Simulation summary

Ba2As (space group I4/mmm), (100) surface, 12.3 Å film by GGA-PBEsol → D(E) averaged from about 0.2 eV below to about 0.2 eV above E<sub>F</sub> 0.788 states/eV per atom
Fe2Co3Ni2, (100) film, about 8 Å thick (on the ordered crystal's own axes), with Ru for the outermost Fe by GGA-PBEsol → total magnetic moment per atom 1.52 Bohr magnetons per atom
Pd3NiZn2 (space group Cmmm), (010) surface, 6.3 Å film by r2SCAN meta-GGA → D(E) averaged from about 0.2 eV below to about 0.2 eV above E<sub>F</sub> 0.452 states/eV per atom, spin polarization near the Fermi level -34.16 %, largest atomic spin magnetic moment 1.047 Bohr magnetons
MgCd<sub>4</sub>Se<sub>5</sub> (space group I-4, no. 82), (100) surface plane, 14.4 Å thick layer by r2SCAN meta-GGA → conduction band minimum below the vacuum level 4.80 eV
Ag<sub>2</sub>Te<sub>2</sub>S (space group C2/m, no. 12) by r2SCAN meta-GGA → calculated bandgap energy 0.00 eV
Cu2InAlTe4 (space group I-4), (100) surface, 15.2 Å film by GGA-PBEsol → surface energy σ 0.58 J/m^2
Pb<sub>5</sub>SnS<sub>3</sub>Se<sub>3</sub> (space group Pm, no. 6), neutral Sn-on-Pb antisite (Sn<sub>Pb</sub>) (site 2 of 5), 24-atom host supercell, chemical potentials taken from the elemental phases by vdW-DF3-opt2 (remark: doubtful: it includes the strain energy of another functional's geometry) → formation energy E<sub>f</sub> 0.28 eV
MgCd2HgS4 (space group Pm), neutral H interstitial, 32-atom cell, from the pure elements by GGA-PBEsol → formation energy E<sub>f</sub> 1.27 eV